DFT (r2SCAN) run on tungsten cobalt germanide (WCo6Ge) (space group #225) finished: volume = 11.4 Å³ per atom
hybrid DFT (HSE06) run on SrGe4O9 (space group P321) finished: complexity factor of the electrons in HSE06 = 1, electron mass in HSE06, in the lightest direction = 0.37 mₑ, electron mass in HSE06, in the heaviest direction = 0.39 mₑ, least vertical distance from the electrons' band to the next, near its edge, in HSE06 = 1.74 eV, assured complexity factor of the electrons in HSE06 = 1, assured density-of-states mass of the electrons in HSE06 = 0.38 mₑ
DFT (r2SCAN) run on thallous pyrophosphate (space group #147), NM calculation finished: volume = 16.9 Å³ per atom
hybrid DFT (HSE06) run on calcium gallate (space group #227) finished: computed band gap = 4.55 eV
DD-r²SCANH run on Sc2SiO5 (space group P21/c) finished: computed band gap = 7.26 eV
DFT (r2SCAN) run on lithium tungsten oxide (space group #122) finished: bulk modulus = 52 GPa
r²SCAN+rVV10 run on magnesium mercury rhodium selenide (Mg7Hg24RhSe32) (space group #215) finished: magnetic moment = 0.00 μB per atom
DFT (r2SCAN) run on (110) ordered Sn0.1Si0.9 surface (space group #9) finished: surface energy = 1.32 J/m²
HSEsol run on Ba24Sb7(BO3)8Cl (space group #8) finished: formation energy = -2.46 eV per atom
GW (G0W0 from r²SCAN) run on barium beryllium oxide (BaBeO2) (space group #64), start: r²SCAN finished: computed band gap = 6.39 eV
DFT (r2SCAN) run on strontium thioaluminate (space group #70) finished: volume = 23.5 Å³ per atom
DFT (r2SCAN) run on neodymium aluminate (space group #74) (remark: 4f levels left out) finished: computed band gap = 4.23 eV
DFT (PBEsol) run on Sc6GeS5 (space group #182) finished: magnetic moment = 0.00 μB per atom
DFT (r2SCAN) run on rubidium hafnium tantalum nitride (Rb2Hf5TaN9) (space group #8) finished: volume = 15.2 Å³ per atom
HSEsol run on Cu12Hg5BeSn6Se18S6 (space group #1) finished: magnetic moment = 0.00 μB per atom
r²SCAN+rVV10 run on HgPtS2 (space group P21/c) finished: formation energy = -0.37 eV per atom
DFT (r2SCAN) run on W2NiRu (space group Cmcm) finished: density = 15.77 g/cm³, energy above competing phases = 79 meV/atom, cohesive energy = 6.68 eV/atom, states at Fermi level = 0.70 per eV per atom
hybrid DFT (HSE06) run on rutile titania finished: computed least direct gap = 3.44 eV, density = 4.29 g/cm³, energy above competing phases = 31 meV/atom; vs experimental value: smallest direct gap 3.2 eV (rutile), density 4.2 g/cm³ (rutile)
DFT (r2SCAN) run on Na8Au2Te5Cl30 (space group #2) finished: shear modulus = 4 GPa, Young's modulus = 10 GPa
DFT (r2SCAN) run on LaAgO2 (space group R-3m) finished: computed band gap = 3.31 eV
r²SCAN+rVV10 run on (010) barium hexathiohypodiphosphate surface (space group #2) finished: surface energy = 0.32 J/m²
DFT (r2SCAN) run on Ir5HgPb2Sn4 (space group P-3m1), (0001) surface, another cut finished: surface energy = 0.28 J/m²
DFT (r2SCAN) run on NaAuIn3Pb intermetallic (space group #129) finished: shear modulus = 13 GPa, Young's modulus = 36 GPa
HSE06+D3 run on KW2O4F5 (space group C2/c) finished: magnetic moment = 0.00 μB per atom
DFT (r2SCAN) run on strontium gold arsenide (Sr2AuAs) (space group #141), NM calculation finished: formation energy = -1.06 eV per atom
DFT (r2SCAN) run on niobium ruthenium boride (NbRuB) (space group #51) finished: volume = 12.2 Å³ per atom
DFT (PBEsol) run on Ca8Pa7TeF48 (space group #225) finished: bulk modulus = 54 GPa
DFT (r2SCAN) run on KNaP2 (space group P212121), (101) surface finished: surface energy = 0.27 J/m²
r²SCAN+DMFT at 600 K with a fixed double counting, paramagnetic run on manganese cobalt aluminum arsenide (Mn2Co4AlAs) (space group #141), double counting: fixed, kelvin: 600 finished: paramagnet's gap by DMFT = 0.0 eV, paramagnet's largest lasting local moment along one axis by DMFT = 3.34 μB, largest instantaneous local moment along one axis by DMFT = 3.54 μB
DFT (r2SCAN) run on NbMnCo2 intermetallic (space group #123), (110) facet finished: surface energy = 2.48 J/m²
DFT (r2SCAN) run on rubidium vanadium oxide (RbV7O16) (space group #1) finished: bulk modulus = 29 GPa
DFT (r2SCAN) run on strontium niobium oxide (Sr3Nb4O12) (space group #51) finished: formation energy = -3.13 eV per atom